DFT results

Crystal	System	Method	Remark	Result
gas-phase reaction Zn(CH3)2 + HCOOH → Zn(HCOO)(CH3) + CH4	-	r²SCAN-D4//ωB97X-D3(BJ)	the same calculation in ωB97M-V missed its lab check on activation energies	ΔH‡(298 K) relative to separated reactants on the singlet surface -14.5 kJ mol⁻¹
reaction MoH2Cp2* + H* → MoH2(Cp)* + CpH* on Mo(110) precovered with 11.4 H per nm²	periodic surface cell of 1.75 square nanometres	r²SCAN+rVV10//rev-vdW-DF2	the same calculation in rev-vdW-DF2 missed its lab check on clean surfaces' barriers; an adsorbed state may be short-lived; the barrier may be far too high, as the path may not begin at the reactant's lowest pose; the barrier may be too low, as DFT didn't follow the whole path; DFT didn't follow the whole path	Ea relative to separately adsorbed reactants 1.95 eV
BCl2⁺ + OH + 2e⁻ channel in electron ionization of gas-phase BCl2(OH)	-	r²SCAN-D4//ωB97X-D3(BJ)	not checked against measurements	thermochemical threshold at 0 K 13.51 eV
SiH3N(CH3)2 adsorbate on Mo3Si(110), Si-terminated	-	RPBE//rev-vdW-DF2	the same calculation in rev-vdW-DF2 missed its lab check	adsorption energy E_ads (negative = bound) -1.10 eV; ΔEf [CH4(g)/NH3(g)/SiH4(g)/H2(g) reference] 1.03 eV
Si-doped InGaZnO4 (R3m, 25% of In sites substituted, 3.1×10²¹ cm⁻³)	host crystal with unmixed Ga and Zn layers at its undoped r2SCAN lattice constants, regularly spaced neutral dopants, without spin-orbit effects	HSE06 on r²SCAN geometries	not checked against measurements	VBM shift upon doping, with host-core alignment 0.117 eV; remaining spectral weight at the top of the valence band 92 %; atom-projected weight of Si at the valence band edge EV 0.0 %; dopant-induced CB edge shift (host-core reference) -0.458 eV; unfolded spectral weight of the conduction band minimum 94 %; fraction of the conduction band edge state on silicon 3.9 %
a Si dangling bond (backed by two N and one O) near the interface of Si4O5N2 on Si(001)	1.9 Å into the amorphous Si4O5N2 from interface 1, total charge 0, reaction: Si• + H2O → Si-OH + H	LC-ωPBE	one path at one site in one model; an end point may not be fully relaxed; more than one step, with one saddle converged; not checked against measurements	activation energy of the reverse reaction 0.99 eV
amorphous SiO2 with 4.1 OH per nm²	C atom (in CF2; bonded to 2 F, and to O and Si of the surface) of reacted CF2 (inserted into a surface Si-O bond), coverage 0.69 per nm²	PBEsol ΔSCF on r²SCAN+rVV10 geometries	its lab check passed, but had no case like this; one small patch, and a learned potential made the glass; the surface is metastable, as it has a lower form; other products may be lower	C 1s core-electron binding energy (CEBE) from the adsorbate-free substrate's vacuum level on a scale anchored to one measured line 296.00 eV
Hf(NEtMe)4 adsorbed on Si(111), with one CH3 on each top Si atom	intact molecule, surface coverage 0.65 nm^-2	r²SCAN+rVV10	not checked against measurements	adsorption energy (negative if bound) -0.65 eV
amorphous silicon nitride with 20 at.% incorporated H (SiN:H, simulated as Si44N62H26)	reaction Si-H + H2 → Si-H + H2 of one molecule with one Si-H bond, attack at Si bearing 1 H and 3 N, leaving H attached to 1 Si, one 1.48 Å bond chosen as representative	rev-vdW-DF2 on r²SCAN+rVV10 geometries	barely checked against measurements; the glass is a bond-switching model; other bonds change too; probably about 0.2 eV too low, to judge by coupled cluster on molecules	energy of the activated complex relative to the free gas and the bare glass 2.56 eV; barrier height from the molecule's lowest-energy configuration adjacent to the bond 2.57 eV
regular Si-Si bond with added H near the interface of SiO2 on Si(001)	d_int = 0.2 Å (in a-SiO2, from interface #2)	HSE06	one site in one model; the passivant doesn't stay bonded at the defect; the defect moves or rebonds away from this site	M_tot (spin) for charge state +1 0.00 μ_B; H–Si bond length, the shortest bond of the H atom, in charge state +1 1.626 Å; intrinsic atomic orbital charge, H atom, q = +1 -0.15 e
clean Co(0001) single-crystal surface	ordered monolayer of the amine C8H19N (R-NH2 → RNH2*, R = octyl), 3.81 molecules per square nanometre, with 1 in the computational cell	rev-vdW-DF2	this kind of calculation missed its lab check	height of the monolayer's topmost atom above that of the uncoated surface, excluding hydrogen atoms 8.4 Å
reaction IrF* + H* → Ir* + HF* on Al/Ir-terminated IrAl(110)	-	r²SCAN+rVV10//rev-vdW-DF2	the same calculation in rev-vdW-DF2 missed its lab check; the saddle is only one stage's, and another may be higher; DFT didn't follow the whole path	Ea relative to separately adsorbed reactants 1.51 eV